Task: estimate the PBEsol+D3(BJ) result for GeAs5 [C2/m] (remark: doubtful: it includes the strain energy of another functional's geometry).
Answer: alloy formation energy referenced to the R-3m phases of germanium and arsenic -19.64 meV per atom

Q: What does GGA-PBEsol give for La4PtPd3 [Pmm2]?
A: The mean density of states in a window of roughly ±0.4 eV centred on E_F is 0.759 states/eV per atom.

Q: What does r2SCAN+D4 give for silicon at the nitrogen position in CsC2N2I3 [Pmmn] (1 in every 8 substituted) (remark: doubtful: the cell isn't fully relaxed)?
A: The substitution energy is 4.02 eV.

Q: What does r2SCAN meta-GGA give for Fe8Zn(1 1 0) [I4/mmm] (11.9 Å thick)?
A: The mean density of states in a window of roughly ±0.2 eV centred on E_F is 0.713 states/eV per atom, the DOS spin polarization near E_F is -58.95 % and the largest local spin magnetic moment μ_spin is 3.039 Bohr magnetons.

Q: What does rev-vdW-DF2 give for iridium at the niobium position (6-fold site) in Nb3Si2 [P4/mbm] (1 in every 18 substituted) (remark: doubtful: it includes the strain energy of another functional's geometry)?
A: The substitution energy is 1.22 eV.

Q: What does r2SCAN+SOC give for hafnium at the zirconium position (site 1 of 2) in Zr2Ti3NbN6 [P3m1] (1 in every 8 substituted)?
A: The substitution energy is 0.03 eV.

Task: estimate the PET-MAD-S 1.6 (machine-learned potential) result for Ba4PbAt4 [C2/m] (remark: without LO-TO splitting).
Answer: highest-frequency Γ mode without LO–TO splitting 97 cm-1

Task: estimate the GGA-PBEsol result for a (110) film of NiAlP (thickness: approx. 12 Å, indexing: ordered cell, substitution: Ga for outermost Al).
Answer: mean nearest-neighbor separation 2.323 Å, height difference Δz between the highest and lowest atoms 10.10 Å and distance from a substituted site to the nearest host atom in the film 2.474 Å